Crystal  System  Functional  Remark  gas-phase electronic energy component of the Gibbs free energy of activation at 25 °C [kJ mol⁻¹]  Implicit solvation term in ΔG‡ (25 °C) [kJ mol⁻¹]  Contribution of the zero-point energy change to the free energy of activation at 25 °C [kJ mol⁻¹]  Thermal enthalpy component of the free energy barrier at 25 °C [kJ mol⁻¹]  −TΔS contribution to ΔG‡ at 25 °C [kJ mol⁻¹]
F⁻-induced Si–Si bond breaking in water at a SiF2-Si edge position of the H-passivated Si10 cage mimicking Si(100)  microsolvated by 3 extra waters, 1 mol/L etchant, associative route  ωB97M-V/SMD//B3LYP-D4  this method missed its lab check  47.5  -2.3  -2.6  -1.1  0.8
H2F3⁻ attack on Si(OH)3-OH in aqueous solution with Si–O bond cleavage  microsolvated by 3 extra waters, 1 mol/L etchant, associative route  ωB97M-V/SMD//B3LYP-D4  this method missed its lab check  -29.6  19.2  7.8  2.9  45.4
F⁻-induced Si–N bond scission in Si(NHSiH3)3-NH2 (a cluster representing silicon nitride) in water  microsolvated by 3 extra waters, 1 mol/L etchant, associative route  ωB97M-V/SMD//B3LYP-D4  this method missed its lab check; ωB97M-V's Si-N barriers are far below those from measured etch rates  -20.2  12.1  8.9  -2.4  61.3
Si-O bond breaking by H3PO4(aq) in SiO2 modeled as a Si(OSiH3)(OH)F-OSiH3 cluster  microsolvated by 3 extra waters, 1 mol/L etchant, associative route  ωB97M-V/SMD//B3LYP-D4  this method missed its lab check  -100.3  78.7  11.2  -4.6  68.9
hydrolysis of the Ga–P bond in the GaP cluster model Ga(OH)2(H2O)-PH2 by H2O in aqueous solution  hydrolysis pathway, in pure water, 6 extra water molecules treated explicitly  ωB97M-V/SMD//B3LYP-D4  this method missed its lab check; the metal has fewer neighbors than in many solids, so may react far more easily than its film; the metal may hold too few waters; ωB97M-V's barriers on metals are below measured ones  89.6  -6.5  -15.7  -0.3  0.6
Br2-induced oxidation in water of the Ga–As linkage in a Ga(OH)2(H2O)–AsH2 cluster representing GaAs  stepwise oxidation mechanism, 3 additional explicit waters, etchant concentration 1 mol/L  ωB97M-V/SMD//B3LYP-D4  this method missed its lab check; rough, as its top isn't a saddle; the metal has fewer neighbors than in many solids, so may react far more easily than its film; the metal may hold too few waters; ωB97M-V's barriers on metals are below measured ones  -155.1  95.9  8.9  -5.7  68.9
Si-Cl bond scission by H3PO4 in the halogen-etched Si model cluster Si(SiH3)3-Cl in water  microsolvated by 3 extra waters, 1 mol/L etchant, associative route  ωB97M-V/SMD//B3LYP-D4  this method missed its lab check; rough, as its top isn't a saddle  164.7  -154.2  3.7  -1.6  57.2
the aqueous cleavage of the In-O bond of InF2(H2O)-OIn(OH)2(H2O) (a cluster model of In2O3) by HF  3 further explicit waters, etchant at 1 mol/L, a path on which the metal first binds the new group  ωB97M-V/SMD//B3LYP-D4  this method missed its lab check; the metal has fewer neighbors than in many solids, so may react far more easily than its film; the metal may hold too few waters; ωB97M-V's barriers on metals are below measured ones; forms with a further bridge, which can be much lower, were left out  53.8  -4.6  -2.0  -3.5  7.4